r2SCAN meta-GGA predicts that Sc<sub>2</sub>Co<sub>3</sub>CuAu<sub>3</sub> (No. 8) (remark: doubtful: the cell and its end members may not have kept one structure) has an energy of mixing from Sc2Co3Cu4 and Sc2Co3Au4 in the Fmmm structure of -15.97 meV/atom.